First-principles data

Compound & Space group & Method & Remark & Result \\
\hline
InSbS$_{3}$ & Pmn2$_{1}$, #31 & rVV10 & without LO-TO splitting & highest phonon wavenumber at q = 0 (without LO–TO splitting) 317 cm⁻¹ \\
HgZn3Se3Te & Pmm2 & r2SCAN & - & enthalpy of formation -0.61 eV per atom \\